Simulation summary

reaction Ti(CH3)Cl3* → TiCl3* + CH3* on Al-terminated Al3Ti(110) precovered with 5.7 C2H5 per nm², simulation cell of 1.4 nm² in the surface plane
functional: harmonic transition-state theory on RPBE//rev-vdW-DF2
remark: an adsorbed state may be short-lived; the program warned about an electronic state; the layer rearranges into a higher form than its reference, and a lower one may exist; a lower path may have been missed; only an estimate, as no saddle converged; may be too fast, as any rise to the separated fragments isn't counted; the reactant is unbound in this method, so this means little
lg(k_fwd/s⁻¹) at 200 °C: -19.2
lg(k_fwd/s⁻¹) at 300 °C: -13.7
lg(k_fwd/s⁻¹) at 400 °C: -9.8

the reaction Ni(Me-amd)2* → Ni(CH3NC(CH3)NCH2)(Me-amd)* + H* on Ni/Si-terminated NiSi(111) precovered with 5.2 Cl per nm², 1.54 nm² cell, Me-amd: N,N'-dimethylacetamidinate
functional: r2SCAN+rVV10//rev-vdW-DF2
remark: the same calculation in rev-vdW-DF2 missed its lab check on clean surfaces' barriers; the layer rearranges into a higher form than its reference, and a lower one may exist; the search may have missed a lower arrangement of the layer
barrier height from the adsorbed reactant to the transition state: 1.03 eV
ETS relative to the gas-phase reactant: -3.24 eV
ΔETS relative to the clean surface (gas-phase reference for both): 0.62 eV

amorphous indium gallium zinc oxide with an atomic ratio of In:Ga:Zn = 1:1:2, O atom (of a hydroxyl; neighbours Zn at 1.90 Å (which has 4 O), Zn at 2.06 Å (4 O), In at 2.32 Å (6 O); H at 1.008 Å; 1.01 Å from the defect) at interstitial H (charge +1; as a hydroxyl; nearest metals Zn at 2.4 Å, Zn at 2.6 Å, Zn at 2.8 Å, Ga at 2.9 Å and In at 3.0 Å), spectral broadening 1 eV, measured ZnO peak used as the energy calibration standard
functional: r2SCAN with a full core hole
remark: not checked against measurements; a learned potential made the glass; includes a lasting rearrangement of the glass
absolute height of the 1st of 4 peaks in the oxygen K-edge absorption spectrum: 1.04 Mb
O K-edge absorption cross section at the 2nd of 4 peaks: 1.44 Mb
O K-edge absorption cross section at the 3rd of 4 peaks: 0.59 Mb
peak absorption cross section σ_peak at the oxygen K edge (4th peak out of 4): 0.44 Mb

amorphous indium gallium zinc oxide with an atomic ratio of In:Ga:Zn = 2:3:1, Ga atom (bonded to 5 O; 2.39 Å from the defect) at interstitial H (charge +1; as a hydroxyl; nearest metals Ga at 2.4 Å, Ga at 2.5 Å, Ga at 2.9 Å, Ga at 2.9 Å and In at 3.4 Å)
functional: LAK on r2SCAN geometries
remark: such values missed their lab check; a learned potential made the glass
⁷¹Ga quadrupole coupling C_Q (eQV_zz/h): 25.0 MHz

Sc/V co-substituted Pca2₁ HfO2 (Sc on 6.25% of cation sites, V on 6.25% of cation sites), zero stress, single Hf28Sc2V2O64 SQS, homogeneous polarization switching via Pbcm, O ions crossing the cation planes
functional: DFT (PBEsol)
remark: not checked against measurements
polarization switching barrier: 133.6 meV per formula unit
energy offset of the reversed-polarization state from the starting state, without dopant migration: 2.6 meV per formula unit
Ps along c (ΔP/2): 77.4 μC/cm2

surface obtained by adding 10.2 Cl atoms per nm² to pristine Si(100) with tilted dimers in p(2×2) order, one impact of a neutral 50 eV Ar atom, perpendicular impact 0.1 Å from the topmost atom (Cl), trajectory 0.10 Å from Cl at +1.0 Å relative to the top and 1.68 Å from Si at the top, substrate T = 0 K, depth referenced to the highest host atom, negative values above it
functional: r2SCAN molecular dynamics
remark: one trajectory, not a mean
potential energy gain after 61.7 fs: 18.52 eV
potential energy gain after 102.9 fs: 31.55 eV
potential energy gain after 144.9 fs: 35.96 eV
potential energy gain after 186.9 fs: 34.04 eV
potential energy gain after 480.9 fs: 25.95 eV

HfC (#225), Ca diffusion via vacancies, Hf-site substitutional–vacancy pair, vacancy also on the Hf site
functional: RPBE on r2SCAN geometries
remark: not checked against measurements; an upper bound; a lower path may be missing; activation energies built on it missed their lab check
activation energy for migration in three dimensions: 4.94 eV
E_saddle,max (solute hops) − E_min (solute–vacancy pair): 4.06 eV

the product complex of the gas-phase protolysis WF6 + CH3C(O)OH → W(CH3C(O)O)F5 + HF, singlet
functional: ωB97X-D3(BJ)
distance between the H and F atoms that become bonded in the reaction: 0.94 angstrom
H-F MBO (bond formed on reaction): 0.94

Ca-Zr co-doped h-BN-like AlN (8.33% Ca, 8.33% Zr of cation sites), constrained to be planar, film constrained in plane to the (0001) net of the wurtzite phase, equibiaxial strain 0%, alloy modeled by one Al40Ca4Zr4N48 SQS
functional: r2SCAN+rVV10
ECN(N): 3.3
d_mean(N), bond length: 1.859 angstrom

saddle point for the gas-phase MoO2Cl2 + In(CH3)3 → MoO2(CH3)Cl + In(CH3)2Cl ligand-exchange reaction, on the S = 0 spin surface
functional: ωB97X-D3(BJ)
forming In–Cl bond length: 4.49 angstrom
Mayer bond order (MBO) of the In–Cl bond being formed: 0.00

MgZnO2 (#26), Bi_Zn, atomically ordered alloy, growth limit most favourable to defect formation, bismuth and zinc chemical potentials of 0 and -1.15 eV, respectively, measured from the elements
functional: r2SCAN with HSE06 band edges
remark: the host itself is unstable; the chemical potentials are unsure; an unsure finite-size correction; not checked against measurements
E_f(q = +3, EF = E_VBM): -2.18 eV
E_f(q = +2, EF = E_VBM): -1.99 eV

beta-Si3N4 (P63/m), C on Si's site next to Ge on Si's site, charge -1, spin 1/2, about C1 symmetry, nucleus: N with 1 C at 1.44 Å and 2 Si at 1.75 to 1.76 Å, 1.44 Å from the atom with the most spin
functional: DD-PBE0 on HSE06 geometries
¹⁴N isotropic hyperfine coupling constant: -3.69 MHz
nitrogen-14 anisotropic hyperfine parameter (A∥ − a)/2: 2.89 MHz
e²Qq/h (¹⁴N): -3.41 MHz
spin-up minus spin-down electron count in the atom's Voronoi cell: 0.055 electrons

pristine (111) facet of Ni, ordered monolayer of the sulfonic acid C4H10O3S (R-SO3H → RSO3* + ½ H2, R = butyl), areal density 3.21 nm⁻², 1-molecule supercell
functional: optB88-vdW on rev-vdW-DF2 geometries
remark: not checked against measurements; noisy by about 0.05 eV
Φ_bare: 5.39 eV

F/AlN(0001) at θ = 0.75 F per surface Al, surface F atom (bonded to Al; 0.1 Å below the adsorbate-free surface's top heavy atom; one of 5 alike) beside intact adsorbed HNMe2, areal coverage of 1.00 per square nanometer
functional: r2SCAN+rVV10
remark: the slab has an unscreened polarization field; a bond of the surface opens
interatomic distance between bonded F and Al atoms: 1.66 angstrom

the reaction Ir(CH2CHCHCH2)(Cp)* → Ir(Cp)* + CH2CHCHCH2* on Ir(211) precovered with 7.7 NH per nm², 1.82 nm² cell
functional: rev-vdW-DF2
remark: this method missed its lab check on clean surfaces' barriers; the barrier may be too high, as the path starts above the reactants' lowest state; any barrier to entering the layer is left out
ETS relative to the gas-phase reactant: -1.65 eV

BaF2(111) surface, reaction BaH2* → Ba vacancy + BaH2(g) at a top Ba atom (originally bonded to 7 F), lateral cell area of 1.48 nm²
functional: ωB97M-V//r2SCAN+rVV10
remark: not checked against measurements
energy required for desorption of the etch product: 6.06 eV

a single In adatom at a close-packed step of Au(100)
functional: transition-state theory on PBEsol with r2SCAN+rVV10's prefactor
remark: the same calculation in r2SCAN+rVV10 missed its lab check on barriers
terrace diffusion hop rate per path at 25 °C: 33000 s⁻¹
terrace diffusion hop rate per path at 100 °C: 1.3e+06 s⁻¹
terrace diffusion hop rate per path at 250 °C: 8.6e+07 s⁻¹
terrace diffusion hop rate per path at 400 °C: 8.8e+08 s⁻¹

hafnon (HfSiO4), N_O–N_O center, lowest formation energy configuration for each q
functional: DD-r2SCAN
remark: the pair may not be bound; not checked against measurements
charge-state -2 relaxation volume, Fermi level pinned to the valence band edge: 7.0 Å^3
relaxation volume of the defect with charge -2, electron chemical potential at the CBM: -0.8 Å^3
linear strain dependence of the formation energy under in-plane biaxial tension on (001), defect charge -2, Fermi level pinned at the valence band edge: -103 meV/%
strain derivative of the defect formation energy under uniaxial tension along [100], charge state -2, Fermi level at the VBM: -49 meV/%

the gas-phase oxidative addition Pt(CH3)2(cod) + Cl2 → Pt(CH3)2(cod)Cl2, cod: 1,5-cyclooctadiene
functional: PW6B95-D3(BJ)//ωB97X-D3(BJ)
remark: the same calculation in ωB97M-V missed its lab check on transition metals' reaction enthalpies; a species has a lower, rearranged form; a species has a lower isomer
reaction enthalpy ΔHr (298 K): -163.5 kJ mol⁻¹

interstitial Ru in p-OSG (SiCOH), CH3/Si = 2/3, net charge +1, mean of the cells
functional: DD-PBE0 on r2SCAN geometries
remark: not checked against measurements; the glass is a bond-switching model
migration barrier over 10 Å from the lowest-energy site: 0.73 eV

4H-SiC (#186), N_C–V_C center, on a hexagonal C lattice site and a quasi-cubic C lattice site, respectively, total spin moment 1 μB in the +2 charge state and 0 μB in the +1 charge state
functional: DFT (r2SCAN)
remark: the pair isn't bound at some charges; this method missed its lab check
ε(+2/+1) − Ev: 0.98 eV
Ec − ε(+2/+1): 1.63 eV

EtSH adsorbed on bare amorphous HfO2, coverage 0.84 per nm², reacted: split into C2H5S (on Hf) and H (on O), 1 S-H bond opened
functional: ωB97M-V//r2SCAN+rVV10
remark: not checked against measurements; one small patch, and a learned potential made the glass; other products may be lower
reactive adsorption energy relative to the gas-phase molecule (negative = exothermic): -2.18 eV

hydroxylated monoclinic ZrO2(-111), with 4.5 bridging OH per nm², O atom (bonded to C; one of 5 alike) of intact adsorbed W(CO)6, coverage 0.75 per nm²
functional: PBEsol ΔSCF on r2SCAN+rVV10 geometries
remark: its lab check passed, but had no case like this
O 1s core-level binding energy (CLBE, from the surface's pre-adsorption vacuum level, aligned to one measured peak): 538.97 eV
O 1s chemical shift referenced to the substrate's own O 1s line: 4.14 eV

MoO2I2 adsorbed on Mo(321) precovered with 7.2 CO per nm², 1.11 nm² cell
functional: rev-vdW-DF2
remark: this method missed its lab check on clean surfaces; the layer rearranges into a higher form than its reference, and a lower one may exist; it may split as it lands
chemisorption or physisorption energy (negative if bound): -4.69 eV
shift in adsorption energy vs. the clean surface (positive if weaker): 2.38 eV

the reaction Co(Me-amd)2(g) + 2 SiH4(g) → CoSi2(s) + 2 CH3CHNCH3(g) + 2 HCN(g) + 5 H2(g), Me-amd: N,N'-dimethylacetamidinate
functional: r2SCAN+rVV10//rev-vdW-DF2
remark: this method missed its lab check, putting depositions too far uphill
electronic reaction energy ΔEr: 1.52 eV
reaction Gibbs energy at 200 °C with all gaseous species at partial pressures of 1 bar: -2.69 eV
reaction Gibbs energy at 300 °C with all gaseous species at partial pressures of 1 bar: -3.44 eV
reaction Gibbs energy at 400 °C with all gaseous species at partial pressures of 1 bar: -4.20 eV

amorphous InGaZnO4 of low density (5.53 g/cm³), O atom (neighbours Ga at 2.12 Å (which has 5 O), In at 2.12 Å (6 O), In at 2.17 Å (5 O), In at 2.18 Å (4 O); 3.75 Å from the defect) at an O vacancy with one H 2.6 Å away (charge 0; as H on metal; the missing O was bonded to 4 In; the metals nearest to the vacant site are In at 2.1 Å, In at 2.2 Å, In at 2.6 Å, In at 2.7 Å and Ga at 3.6 Å)
functional: LAK on r2SCAN geometries
remark: a learned potential made the glass; this form is never the stable one in HSE06
s-orbital spin population in the atom's PAW sphere: 0.004 electrons
atomic p spin population (PAW sphere): 0.056 electrons

MgAl2O4 (#227), spinel structure, shear on (111) along [-1-12], other stresses relaxed
functional: DFT (PBEsol)
Cauchy shear stress at 1.4% shear strain: 1.02 GPa
Cauchy shear stress at 3.5% shear strain: 2.64 GPa
Cauchy shear stress at 7% shear strain: 5.52 GPa
Cauchy shear stress at 10.5% shear strain: 8.53 GPa
Cauchy shear stress at 14% shear strain: 11.5 GPa
Cauchy shear stress at 17.5% shear strain: 14.3 GPa

Si–O bond cleavage in SiF3-OSiH3 (a cluster model of SiO2) by HF2⁻ in aqueous solution, 4 additional explicit water molecules, 1 M etchant, associative mechanism, second alternative to the lowest pathway found
functional: ωB97M-V/SMD//B3LYP-D4
remark: this method missed its lab check; rough, as a constrained structure stands in for a saddle
overall free-energy barrier ΔG‡ (25 °C, largest climb from the reactants or any earlier minimum): 30.1 kJ mol⁻¹

Ge(001)-(2×1) with all other surface sites capped by H, reaction BCl2* + H* → BCl* + HCl(g) (elimination from an adsorbed fragment; the group's Cl leaves with the other site's H, and its B atom bonds to that site) at the two atoms of one dimer (Ge-BCl2 and Ge-H), 2.56 nm² slab cell
functional: r2SCAN+rVV10
R(Cl-H) in the transition-state geometry, new bond: 1.56 angstrom
R(B-Ge) in the transition-state geometry, new bond: 2.08 angstrom
TS bond length of the B–Cl bond that is cleaved: 2.56 angstrom
TS bond length of the Ge–H bond that is cleaved: 2.14 angstrom
lower bound on ν_imag at the transition state: 548 cm⁻¹

perovskite CaTiO3:Nd,Al (3 Nd_Ca + 3 Al_Ti per 8 f.u.), single quasirandom configuration, fully relaxed at zero pressure
functional: DFT (PBEsol)
remark: not checked against measurements; the perovskite cell's tilts and polarity may come from its cation order
energy measured from the phase-separated perovskites 0.625 CaTiO3 + 0.375 NdAlO3: 42.5 meV per formula unit

amorphous Ga-Zn oxide (Ga:Zn = 1:5), Zn atom (bonded to 4 O; 3.41 Å from the defect) at an O vacancy holding one H (charge +1; as H on metal; the missing O was bonded to 1 Ga and 3 Zn; nearest metals Zn at 1.7 Å, Zn at 2.1 Å, Zn at 2.2 Å, Ga at 3.0 Å and Zn at 3.4 Å)
functional: HSE06 on r2SCAN geometries
remark: such values missed their lab check; a learned potential made the glass
⁶⁷Zn quadrupole coupling constant (C_Q): 19.6 MHz

gas-phase proton-transfer reaction WCl5I + HI → WCl4I2 + HCl
functional: transition-state theory with Eckart tunneling on r2SCAN-D4//ωB97X-D3(BJ)
remark: the same calculation in ωB97M-V missed its lab check on rates
log10 k at 100 °C (high-pressure limit, k in cm³ molecule⁻¹ s⁻¹): -31.1
log10 k at 200 °C (high-pressure limit, k in cm³ molecule⁻¹ s⁻¹): -27.3
log10 k at 300 °C (high-pressure limit, k in cm³ molecule⁻¹ s⁻¹): -24.8
log10 k at 400 °C (high-pressure limit, k in cm³ molecule⁻¹ s⁻¹): -23.0